Computed values

[TDDFT on the F centre (PBE0, in an embedded cluster)] rhombohedral BaI₆Rb₄ (space group R-3c): mean energy of the F centre's absorption band by TDDFT = 1.84 eV, photon energy of the lowest part of the F centre's band by TDDFT = 1.60 eV, splitting of the F centre's band by TDDFT = 0.69 eV
[TDDFT on the F centre (PBE0, in an embedded cluster)] Na2BrCl (space group R-3m): mean energy of the F centre's absorption band by TDDFT = 2.84 eV, photon energy of the lowest part of the F centre's band by TDDFT = 2.62 eV, splitting of the F centre's band by TDDFT = 0.32 eV
[TDDFT on the F centre (PBE0, in an embedded cluster)] Sr3CaO4 (space group Pm-3m): mean energy of the F centre's absorption band by TDDFT = 3.24 eV, photon energy of the lowest part of the F centre's band by TDDFT = 3.24 eV, splitting of the F centre's band by TDDFT = 0.00 eV
[TDDFT on the F centre (PBE0, in an embedded cluster)] zinc-blende FLi: mean energy of the F centre's absorption band by TDDFT = 4.39 eV, photon energy of the lowest part of the F centre's band by TDDFT = 4.39 eV, splitting of the F centre's band by TDDFT = 0.00 eV